Formula & Space group & Theory & Incompressibility [GPa] \\
\hline
Zr2GeTe & R3m & r²SCAN & 102 \\